First-principles data

- MgZr2Rh (space group P4mm, tetragonal), v_Rh^0 defect, 32-atom cell, from the pure elements: DFT (PBEsol) formation energy E_f 2.09 eV
- Ca2Pt4CuSi3 (space group P-4m2, tetragonal), Cu_Pt^0 defect (site 3 of 3), 30-atom cell, from the pure elements: DFT (PBEsol) formation energy E_f 1.29 eV
- PtNi3Si5 (space group P3m1, trigonal), v_Ni^0 defect (next to 4 Si), 36-atom cell, from the pure elements: MACE-MPA-0 (machine-learned potential) formation energy E_f 0.38 eV
- Mg4IrCu3 (space group P4/mmm, tetragonal), v_Ir^0 defect, 32-atom cell, from the pure elements: DFT (PBEsol) formation energy E_f 0.67 eV
- Ba2Au2SnAs (space group P-6m2), neutral As vacancy, 24-atom cell, from the pure elements: HSE06 hybrid DFT (remark: doubtful: it includes the strain energy of another functional's geometry) formation energy E_f 2.06 eV
- Hf2AlN MAX phase, H_i^0 defect, 32-atom cell, from the pure elements: DFT (PBEsol) formation energy E_f -0.22 eV
- MoSiC2 (space group P1), neutral Si vacancy (site 1 of 3), 24-atom cell, from the pure elements: DFT-LDA (remark: doubtful: it includes the strain energy of another functional's geometry) formation energy E_f 5.34 eV
- Ir2NiCu2Al3 (space group Cmm2, orthorhombic), H_i^0 defect, 32-atom cell, from the pure elements: SevenNet-l3i5 (machine-learned potential) formation energy E_f 0.32 eV
- CdZn3STe3 (space group Pm, monoclinic), v_Zn^0 defect (site 3 of 3), 32-atom cell, from the pure elements: DFT (PBEsol) formation energy E_f 2.44 eV
- PtPdGe4 (space group R-3m), neutral Ge vacancy (next to 1 Pd and 3 Pt), 24-atom cell, from the pure elements: BEEF-vdW (remark: doubtful: it includes the strain energy of another functional's geometry) formation energy E_f 0.08 eV
- Zn2SSe (space group Pm, monoclinic), S_Se^0 defect (site 3 of 3), 24-atom cell, from the pure elements: HSE06 hybrid DFT (remark: doubtful: it includes the strain energy of another functional's geometry) formation energy E_f -0.22 eV
- Ti4V2C3N3 (space group P3m1, trigonal), C_N^0 defect (site 3 of 3), 48-atom cell, from the pure elements: HSE06 hybrid DFT (remark: doubtful: it includes the strain energy of another functional's geometry) formation energy E_f 1.08 eV
- LaZrN2 (space group R-3m, rhombohedral), v_N^0 defect, 28-atom cell, from the pure elements: HSE06 hybrid DFT (remark: doubtful: it includes the strain energy of another functional's geometry) formation energy E_f 3.35 eV
- K5F4Cl (space group R-3m, rhombohedral), v_Cl^0 defect, 40-atom cell, from the pure elements: DFT (PBEsol) formation energy E_f 4.44 eV
- Ba4Ag2Ga (space group R-3m, rhombohedral), v_Ag^0 defect, 28-atom cell, from the pure elements: HSE06 hybrid DFT (remark: doubtful: it includes the strain energy of another functional's geometry) formation energy E_f 0.64 eV
- MnCoPdNi (space group P42/mmc, tetragonal), Mn_Co^0 defect, 32-atom cell, from the pure elements: r2SCAN meta-GGA (remark: doubtful: it includes the strain energy of another functional's geometry) formation energy E_f -0.20 eV
- ScZr2InN (space group P4/mmm, tetragonal), v_Zr^0 defect, 30-atom cell, from the pure elements: vdW-DF-cx (remark: doubtful: it includes the strain energy of another functional's geometry) formation energy E_f 1.89 eV
- Y3CuO (space group Cmcm, orthorhombic), Y_Cu^0 defect, 30-atom cell, from the pure elements: DFT-LDA (remark: doubtful: it includes the strain energy of another functional's geometry) formation energy E_f 1.54 eV
- Pt5SiBi (space group P4/mmm, tetragonal), Pt_Bi^0 defect, 28-atom cell, from the pure elements: HSE06 hybrid DFT (remark: doubtful: it includes the strain energy of another functional's geometry) formation energy E_f 0.47 eV
- ZrTiW2Si8 (space group C222, orthorhombic), v_W^0 defect, 24-atom cell, from the pure elements: AM05 (remark: doubtful: it includes the strain energy of another functional's geometry) formation energy E_f 2.93 eV
- LaGaSe2 (space group C2), neutral Ga vacancy, 32-atom cell, from the pure elements: r2SCAN meta-GGA formation energy E_f 0.58 eV
- Y3Cu2Al (space group P4/mmm, tetragonal), Cu_Al^0 defect, 24-atom cell, from the pure elements: DFT-LDA (remark: doubtful: it includes the strain energy of another functional's geometry) formation energy E_f 0.83 eV
- CaSc2In9 (space group P4/mmm, tetragonal), Ca_i^0 defect, 24-atom cell, from the pure elements: DFT-LDA (remark: doubtful: it includes the strain energy of another functional's geometry) formation energy E_f 0.94 eV
- MgCd3SeTe3 (space group Pmm2, orthorhombic), v_Cd^0 defect (site 2 of 3), 32-atom cell, from the pure elements: MS1 (remark: doubtful: it includes the strain energy of another functional's geometry) formation energy E_f 3.04 eV